First-principles data

Q: What does HSE06 give for substitutional N on the O site in o-hafnium oxide [Pca2$_1$, orthorhombic] (on the 4a site with 3 Hf + 1 O neighbours at a mean 2.21 Å, with the pure elements as reservoirs) (remark: not checked against measurements)?
A: The formation energy with Fermi level in mid gap is 4.66 eV, the most stable charge with Fermi level in mid gap is -1 e, the formation energy with Fermi level at valence band top (charge +4) is -0.53 eV, the formation energy with Fermi level at valence band top (charge +3) is 0.32 eV, the formation energy with Fermi level at valence band top (charge +2) is 1.90 eV and the formation energy with Fermi level at valence band top (charge +1) is 3.57 eV.

Q: What does LDA give for a 5-layer stack of BN in Ab Bc Ab Ba Ac stacking (sites lettered from the bottom, anions in capitals) (remark: not checked against measurements)?
A: The spacing between the facing atomic planes of layers 1 and 2 (from the bottom) is 3.226 Å, the spacing between the facing atomic planes of layers 2 and 3 (from the bottom) is 3.227 Å, the spacing between the facing atomic planes of layers 3 and 4 (from the bottom) is 3.248 Å and the spacing between the facing atomic planes of layers 4 and 5 (from the bottom) is 3.223 Å.

Task: estimate the optB88-vdW//rev-vdW-DF2 result for the reaction of adsorbed CoH with adsorbed H to give adsorbed Co and adsorbed H$_2$ on the Co/Si-terminated (100) surface of CoSi (remark: the same calculation in rev-vdW-DF2 missed its lab check; no saddle was found on the path).
Answer: energy of the proposed path's top above the separately adsorbed reactants 0.37 eV

Q: What does rev-vdW-DF2 give for the band of the Hf-O stretch of O bonded to Hf and three Mg (mixed with the skeletal bend at Mg bonded to six O; bend of OH bonded to three Mg; one mode per cell) at the reacting site after the step O-H* + HfCl4 → O-HfCl3* + HCl on hydroxylated MgO(111), with 13.1 bridging OH per nm² (0.9 nm² cell) (remark: not checked against measurements; the product may have lower forms)?
A: The infrared intensity (per cell, field normal to the surface) is 43 km/mol.

Task: estimate the RPBE result for a 6-atom Au cluster on Ir(111) (lowest form found, unreacted with the surface) (remark: the same calculation in r2SCAN+rVV10 missed its lab check; a larger cell may hold a lower, longer shape).
Answer: binding energy per atom against isolated adatoms (positive if bound) 0.09 eV, energy to detach one atom as an isolated adatom 0.17 eV, energy per atom relative to the bulk metal -0.04 eV, binding energy per atom against free atoms (positive if bound) 2.50 eV, energy to split into adsorbed clusters of 4 and 2 atoms 0.26 eV and energy to split into adsorbed clusters of 3 and 3 atoms 0.19 eV

Q: What does r2SCAN give for Cu substituting for Ru at the Σ5 (310)[001] symmetric tilt grain boundary in CsCl-type RuAl (most stable site, one solute atom per 0.84 nm²)?
A: The shortest Cu-Al distance from the solute is 2.36 Å, the shortest Cu-Ru distance from the solute is 2.54 Å, the Bader charge of the Cu solute is -0.35 e, the Hirshfeld magnetic moment of the Cu solute is 0.00 μB and the Voronoi volume of the Cu solute is 15.8 Å³.

Task: estimate the B2GP-PLYP-D3(BJ)//ωB97X-D3(BJ) result for fragmentation of a free SbI molecule into atomic antimony and the I⁻ anion upon electron capture (remark: not checked against measurements).
Answer: thermochemical threshold energy at 0 K -0.82 eV

Task: estimate the r2SCAN + harmonic transition-state theory result for a regular Si-N bond near the interface of nitrided SiO2 on 4H-SiC(11-20) (0.8 Å into the 4H-SiC from interface 1, total charge 0, reaction: among the atoms of Si-N + HF, a step that breaks F-H and forms Si-F and N-H) (remark: one path at one site in one model; a more direct path may be much lower; only H's modes are counted; no tunnelling; not checked against measurements).
Answer: kinetic isotope effect on the forward rate, hydrogen over deuterium (at 125 °C) 2.9, kinetic isotope effect on the forward rate, hydrogen over deuterium (at 400 °C) 2.1, kinetic isotope effect on the reverse rate, hydrogen over deuterium (at 125 °C) 3.5 and kinetic isotope effect on the reverse rate, hydrogen over deuterium (at 400 °C) 2.2

Q: What does LAK on r2SCAN geometries give for an O atom (bonded to 2 In, 1 Ga and 1 Zn; 2.66 Å from the defect) at interstitial H (charge +1; as a hydroxyl; nearest metals Ga at 2.4 Å, In at 2.6 Å, In at 2.6 Å, Zn at 2.7 Å and In at 2.8 Å) in amorphous In-Ga-Zn-O (In:Ga:Zn = 3:1:2) (remark: such values missed their lab check; a learned potential made the glass)?
A: The quadrupole coupling C_Q of ¹⁷O is -2.12 MHz.

Q: What does CCSD(T)//ωB97X-D3(BJ) give for electron-impact dissociative attachment of VCl$_3$I gas forming VCl$_2$I and Cl⁻ (remark: not checked against measurements; some of this molecule's thresholds have a large triples correction)?
A: The thermochemical threshold energy at 0 K is -0.24 eV.

Task: estimate the rev-vdW-DF2 on r2SCAN+rVV10 geometries result for one Sc atom on free-standing monolayer 1T-ZrS2 with one S vacancy in the upper face (remark: not checked against measurements; may not be converged).
Answer: barrier to pass through the sheet from its deepest site 1.92 eV

Q: What does r2SCAN+rVV10//rev-vdW-DF2 give for MoOBr adsorbed on Mo(321) (remark: the same calculation in rev-vdW-DF2 missed its lab check; some starts fell apart, so it may be short-lived)?
A: The adsorption energy (negative if bound) is -7.17 eV and the formation energy (against Mo(s), HBr(g), H2O(g) and H2(g)) is -3.97 eV.